DFT results

YScTa$_{2}$O$_{8}$ (P2, monoclinic), neutral O self-interstitial, 24-atom cell, μ$_{i}$ = μ$_{i}$(pure element)
functional: DFT (PBE)
E$_{form}$: 1.37 eV

InGaAs$_{2}$ (Amm2, orthorhombic), neutral vacancy on the Ga sublattice (site 2 of 2), 32-atom cell, μ$_{i}$ = μ$_{i}$(pure element)
functional: PBE+D3
remark: doubtful: it includes the strain energy of another functional's geometry
E$_{form}$: 3.13 eV